Simulation summary

Calculations on LuSbO4 (Cmmm) (on the lattice of ScSbO4) with r2SCAN yield a theoretical band gap of 2.39 eV.
Calculations on TaTiNb4Si4 (P4/m) (+0.5% biaxial strain in the (001) plane) with r2SCAN yield a strain normal to the (001) plane of -0.395 %.
Calculations on the W-Mo-Co-Ru compound W2Mo4CoRu3 (#38) with HSE06 yield a theoretical band gap of 0.00 eV.
With r2SCAN, we obtain for the Ba-Ca-Zn-Ag compound Ba2Ca6ZnAg3 (#107) a density of 3.738 g/cm³, a mean distance to the nearest neighbour of 3.237 Å, a lattice constant a of 5.417 Å, a lattice constant c of 27.38 Å, a mean distance from Zn to its 8 nearest neighbours of 3.308 Å and a mean distance from Ag to its 8 nearest neighbours of 3.256 Å.